Calculated properties

With DFT (r2SCAN), we obtain for BaAgGe3 (barium silver germanide) (Fmm2, #42) a c of 10.55 angstrom, a theoretical density of 6.676 g/cm3, an average nearest-neighbor distance ⟨dNN⟩ of 2.823 angstrom and an average distance from Ba to its 18 nearest neighbors of 3.588 angstrom.